First-principles data

Compound	Symmetry	Functional	Result
Sr2NiRhIn4	Amm2	DFT-r2SCAN	electrons per atom (filled shells, Ni 3d) 9.0; band centre from the Fermi level (filled shells, Ni 3d) -1.44 eV; electrons per atom (filled shells, Rh 4d) 8.6; band centre from the Fermi level (filled shells, Rh 4d) -1.96 eV; electrons per atom (filled shells, In 5s) 1.3; band centre from the Fermi level (filled shells, In 5s) -5.63 eV
Pb2CdNpO6	P21/c, #14	r2SCAN+U	electrons per atom (filled shells, Np 6d) 1.7; band centre from the valence band top (filled shells, Np 6d) -3.79 eV; electrons per atom (filled shells, Np 5f) 3.6; band centre from the valence band top (filled shells, Np 5f) -1.50 eV; electrons per atom (filled shells, O 2p) 4.8; band centre from the valence band top (filled shells, O 2p) -2.24 eV
Tl2SnGeI6	P4mm, #99	r2SCAN+rVV10	electrons per atom (filled shells, Ge 4s) 1.9; band centre from the valence band top (filled shells, Ge 4s) -7.69 eV; electrons per atom (filled shells, Ge 4p) 2.0; electrons per atom (filled shells, I 5p) 5.2; band centre from the valence band top (filled shells, I 5p) -2.90 eV
Ca2Pt2Au	Immm, #71	DFT-r2SCAN	electrons per atom (filled shells, Pt 5d) 9.4; band centre from the Fermi level (filled shells, Pt 5d) -3.04 eV; electrons per atom (filled shells, Au 5d) 9.8; band centre from the Fermi level (filled shells, Au 5d) -4.69 eV
Pt7InSn2Bi2	I4/mmm, #139	DFT-r2SCAN	electrons per atom (filled shells, Pt 5d) 9.0; band centre from the Fermi level (filled shells, Pt 5d) -3.06 eV; electrons per atom (filled shells, In 5s) 1.1; band centre from the Fermi level (filled shells, In 5s) -6.55 eV; electrons per atom (filled shells, In 5p) 2.1; band centre from the Fermi level (filled shells, In 5p) -4.39 eV
ThTl	Pbcm, #57	DFT-r2SCAN	electrons per atom (filled shells, Tl 6p) 2.0; band centre from the Fermi level (filled shells, Tl 6p) -1.68 eV
C10H8CoN8O2	P-1, #2	r2SCAN+rVV10	electrons per atom (filled shells, Co 3d) 7.2; band centre from the valence band top (filled shells, Co 3d) -2.04 eV; electrons per atom (filled shells, C 2p) 2.4; band centre from the valence band top (filled shells, C 2p) -5.75 eV; electrons per atom (filled shells, O 2p) 4.6; band centre from the valence band top (filled shells, O 2p) -4.13 eV
Sc8GeAs3Te4	R-3m, #166	DFT-r2SCAN	electrons per atom (filled shells, As 4s) 1.6; band centre from the Fermi level (filled shells, As 4s) -11.50 eV; electrons per atom (filled shells, As 4p) 4.1; band centre from the Fermi level (filled shells, As 4p) -3.41 eV; electrons per atom (filled shells, Te 5s) 1.7; band centre from the Fermi level (filled shells, Te 5s) -12.37 eV
gadolinium titanium oxysulfide (Gd2Ti2O5S2)	I4/mmm, #139	DFT-r2SCAN	electrons per atom (filled shells, Gd 5d) 1.6; band centre from the valence band top (filled shells, Gd 5d) -3.62 eV; electrons per atom (filled shells, Gd 4f) 7.1; band centre from the valence band top (filled shells, Gd 4f) -3.77 eV; electrons per atom (filled shells, Ti 3d) 2.0; band centre from the valence band top (filled shells, Ti 3d) -4.79 eV
C32H28Br2CuN4	P-1, #2	r2SCAN+rVV10	electrons per atom (filled shells, N 2p) 3.3; band centre from the valence band top (filled shells, N 2p) -5.67 eV; electrons per atom (filled shells, H 1s) 0.7; band centre from the valence band top (filled shells, H 1s) -6.19 eV; electrons per atom (filled shells, Cu 3d) 9.4; band centre from the valence band top (filled shells, Cu 3d) -2.46 eV
V2Co	P42/mnm	DFT-r2SCAN	electrons per atom (filled shells, V 3d) 4.0; band centre from the Fermi level (filled shells, V 3d) -1.85 eV; electrons per atom (filled shells, Co 3d) 7.8; band centre from the Fermi level (filled shells, Co 3d) -2.44 eV
FeInUS3	Cmcm, #63	DFT-r2SCAN	electrons per atom (filled shells, Fe 3d) 6.5; band centre from the Fermi level (filled shells, Fe 3d) -3.31 eV; electrons per atom (filled shells, In 5s) 1.9; band centre from the Fermi level (filled shells, In 5s) -3.73 eV; electrons per atom (filled shells, In 5p) 0.9; electrons per atom (filled shells, U 6d) 2.6